DFT results

CoIr3Sb4Te4 in No. 146, (0001) biaxial strain, ε∥ = +2.4%, ε⊥ = 0 | HSE06 (remark: without LO-TO splitting) | top optical phonon: 229 cm-1
In3GaAlN5 in R3m, +3% biaxial strain in the (10-10) plane | GFN1-xTB (tight binding) (remark: without LO-TO splitting) | top optical phonon: 488 cm-1
AgCuHgGeSe4 in No. 82, -0.5% (100) biaxial strain | PBEsol (remark: without LO-TO splitting) | top optical phonon: 257 cm-1
YCo2P2 in No. 139, -1.6% (100) biaxial strain | SevenNet-l3i5 (machine-learned potential) (remark: without LO-TO splitting) | top optical phonon: 395 cm-1
Ta2WO8 in No. 8, +2.25% (001) biaxial strain | PBEsol (remark: without LO-TO splitting) | top optical phonon: 887 cm-1
BaInFeF6 in No. 156 | PBE0 (remark: without LO-TO splitting) | top optical phonon: 514 cm-1
HfThCl8 in No. 119, +1% (110) biaxial strain | r2SCAN (remark: without LO-TO splitting) | top optical phonon: 346 cm-1
BeZnTe2 in No. 31 | vdW-DF2 (remark: without LO-TO splitting) | top optical phonon: 428 cm-1